First-principles data

When a vanadium substitutional on Mn in MnZrGe2 [P4/nmm] (on 1 of 8 sublattice sites) is calculated with r2SCAN (remark: doubtful), the density of states within about 0.4 eV of the Fermi level is 0.432 states/eV per atom, the spin polarisation near the Fermi level is 5.71 %, the net spin moment of the cell is 21.89 μB and the largest spin moment on one atom is 3.756 μB.

We ran HSE06 on Rh7Pt5 [C2/m] and found that its density of states within about 0.4 eV of the Fermi level is 1.078 states/eV per atom.

We ran HSE12s on a Pd substitutional on Ag in GaCu2AgSc4 [R-3m] (on 1 of 4 sublattice sites) and found that its density of states within about 0.4 eV of the Fermi level is 0.566 states/eV per atom.

We ran PBEsol+D3(BJ) on Ga4PBiSb2 [P-42m] and found that its density of states within about 0.4 eV of the Fermi level is 0.066 states/eV per atom and its energy of mixing from Ga4PBi3 and Ga4PSb3 in the P-43m structure is 3.962 meV/atom.

We ran WC on Y3GeTe2 [P-3m1] and found that its density of states within about 0.4 eV of the Fermi level is 0.345 states/eV per atom.

When TiPtAl [P63/mmc] is calculated with HSEsol, the density of states within about 0.4 eV of the Fermi level is 0.511 states/eV per atom.

When hR24-tungsten triboride [R-3m] is calculated with r2SCAN, the density of states within about 0.4 eV of the Fermi level is 0.101 states/eV per atom.

We ran HSE06 on a Pb substitutional on Al in AlAgPdHf [F-43m] (on 1 of 8 sublattice sites) and found that its density of states within about 0.4 eV of the Fermi level is 0.283 states/eV per atom.

When a Ta substitutional on Gd in anti-ThCr2Si2-type BiGd2O2 (25% Ta doping) is calculated with vdW-DF-cx+U, the density of states within about 0.4 eV of the Fermi level is 0.333 states/eV per atom, the spin polarisation near the Fermi level is 8.56 %, the net spin moment of the cell is 21.49 μB and the largest spin moment on one atom is 6.883 μB.

We ran HSE06 on Ga8Cu3Ge4 [C2] and found that its density of states within about 0.4 eV of the Fermi level is 0.242 states/eV per atom.

We ran HSE06 on AlCuTi [Amm2] and found that its density of states within about 0.4 eV of the Fermi level is 0.357 states/eV per atom, its spin polarisation near the Fermi level is -2.43 % and its largest spin moment on one atom is 1.286 μB.

We ran PBEsol on PtNb4 [Fmmm] and found that its density of states within about 0.4 eV of the Fermi level is 0.981 states/eV per atom.

We ran r2SCAN on Mo3S3I [R-3] and found that its density of states within about 0.4 eV of the Fermi level is 0.572 states/eV per atom.

We ran r2SCAN on In substituting for Si in Hf3Si2 [P4/mbm] (1 in 12) and found that its density of states within about 0.4 eV of the Fermi level is 0.622 states/eV per atom.

We ran HSE06 on the neutral Rh vacancy in Pd7Rh2 [P-31m] (27-site supercell) and found that its density of states within about 0.4 eV of the Fermi level is 1.180 states/eV per atom.

When a neutral Cu-on-U antisite in CsUCuSe3 [Cmcm] (36-atom cell) is calculated with PBEsol, the density of states within about 0.4 eV of the Fermi level is 0.741 states/eV per atom, the spin polarisation near the Fermi level is 90.02 %, the net spin moment of the cell is 7 μB and the largest spin moment on one atom is 1.706 μB.